Calculations on S (P3221) with GW (G0W0@PBE) yield a calculated band gap of 2.91 eV. As measured, S (Fddd) has a band gap of 2.5 eV.
Calculations on N substituting for C (site 2 of 8) in TiSiC2 (P3m1) (1 in 24) with PET-OMat-S (machine-learned potential) yield a substitution energy of -1.45 eV.
Calculations on Sb substituting for Ge in SnGeSi2O8 (Cmmm) (1 in 4) with PW91 (remark: doubtful: it includes the strain energy of another functional's geometry) yield a substitution energy of 2.97 eV.
With GGA-PBE, we obtain for PtPdMg$_2$(010) surface (No. 12) (7.5 Å film) a mean distance to the nearest neighbour of 2.666 Å, a distance between the film's outermost nuclei of 6.371 Å and a shortest distance between two atoms of 2.577 Å.
With WC, we obtain for the (111) surface of L12 ScAl3 (Pm-3m) (14.1 Å film) (remark: doubtful: it includes the strain energy of another functional's geometry) a surface energy of 1.35 J/m2.
With SevenNet-0 (machine-learned potential), we obtain for ordered In$_{0.5}$Al$_{0.5}$N(10-10) surface (No. 166) (5.4 Å film) a surface energy of 1.37 J/m2.
With LDA, we obtain for rosiaite-type SrSb$_2$O$_6$(10-11) surface (14.0 Å film) an ionization potential of 7.10 eV.
Calculations on Si substituting for B (site 2 of 3) in Al2B3N5 (Cm) (11.1% Si) with GGA-PBEsol yield a lattice constant a of 9.138 Å, a lattice constant b of 2.783 Å, a lattice constant c of 6.936 Å, a mean distance from the doped site to its 4 nearest neighbours of 1.761 Å and a change in volume per atom of 3.015 %.
Calculations on ordered Sn$_{0.5}$Si$_{0.5}$O$_2$ (No. 22) with GGA-PBE yield a density of 3.280 g/cm³, a mean distance to the nearest neighbour of 1.736 Å, a lattice constant a of 5.180 Å, a lattice constant b of 10.17 Å, a lattice constant c of 16.21 Å and a mean distance from Sn to its 4 nearest neighbours of 1.956 Å.
With GGA-PBEsol, we obtain for a neutral vacancy on the tin sublattice in GeSiCSn (No. 31) (32-atom cell) (remark: doubtful: the result may have an error that comes from the set-up or the analysis) a mean outward shift of the defect site's first shell of neighbours of 0.315 Å.
Calculations on a neutral zinc-on-palladium antisite (site 2 of 2) in Pd$_6$ZnPb (No. 123) (32-atom cell, from the pure elements) with GGA-PBEsol yield a formation energy of -0.80 eV.
Calculations on TlYS$_2$(11-20) surface (No. 166) (7.9 Å film) with GGA-PBEsol yield an electron affinity of 2.90 eV.